First-principles data

r²SCAN gives triclinic Cu₂ZnSnS₃Se (P1) (uniaxially strained by +2% along [010]) (remark: without LO-TO splitting) a maximum zone-center phonon frequency (no LO-TO splitting) of 330 1/cm. GLLB-SC gives tetragonal Sr₂Ca₂P₂S (I4/mmm) (remark: doubtful) an electron effective mass m* of 0.42 m_0. r2SCAN+SOC gives HfZn3 (Pm-3m) a volume per atom of 16.0 A^3/atom. PET-OMat-S (machine-learned potential) gives Mg6AlSn (P4/mmm) a shear modulus (VRH average) of 18.50 GPa, a Young's modulus E in the Hill approximation of 48.30 GPa, an elastic constant C11 of 60.94 GPa, an elastic constant C12 of 30.39 GPa, an elastic constant C13 of 32.54 GPa and an elastic constant C33 of 59.51 GPa. r²SCAN gives AgCuSc2Se4 (I-42m) a unit-cell edge length a of 6.011 Å, a c lattice constant of 11.41 Å, a mass per unit volume of 4.650 g/cc, a ⟨dNN⟩ of 2.496 Å, a shortest Sc nearest-neighbour distance of 2.577 Å and a maximum first-shell bond length around scandium of 2.577 Å. HSE predicts that LaAu5 (F-43m) has a volume per atom of 20.4 A^3/atom. DFT-LDA predicts that IrPtNi2Si2 (P4mm) has a volume per atom of 12.1 A^3/atom. QSGW predicts that tetragonal TiSiO₄ (titanium orthosilicate) (I4̄) (+3% (001) biaxial strain) has a calculated Eg (direct) of 8.815 eV.